First-principles data

| crystal | symmetry | functional | density of electronic states g(E) within roughly 0.2 eV on either side of the Fermi level [states/eV per atom] |
|---|---|---|---|
| HfNi4Si3 | Cmm2 | OFR2 | 0.453 |